Simulation summary

At the HISS level, monoclinic Cu2SSiTe3Zn [Cm, monoclinic] shows a calculated band gap of 1.6 eV.

According to HSE12, trigonal Mg2O4Si [P-3m1, trigonal] (-1.2% uniaxial strain along [1-100]) has a calculated band gap of 7.2 eV. Measurements on unstrained Mg2O4Si (forsterite, Pnma) find a band gap of 8.8 eV (298 K, approximate value).

At the TPSSh level, Na4Br3F [Pm-3m] shows a calculated band gap of 5.5 eV.

At the DSH level, rhombohedral Cd3Mg2S4Se [R3m, rhombohedral] (-0.75% biaxial strain in the (10-10) plane) shows a calculated band gap of 2.7 eV.

According to rSCAN, RbBrF [I4/mmm] has a calculated band gap of 2.6 eV.

According to HSEsol, B2 AlCo [Pm-3m, cubic] (+1.5% shear strain between [001] and [110]) has a calculated band gap of 0.0 eV. Experimentally, unstrained AlCo (Pm-3m) has a band gap of 0 eV (metallic, no gap).

At the PBEsol level, NbPtAg4 [F-43m] (on the lattice of NbPtCu4) shows a calculated band gap of 0.0 eV.

At the GW (G0W0 from HSE06) level, trigonal AlN2Sc [P3m1, trigonal] shows a calculated band gap of 4.7 eV.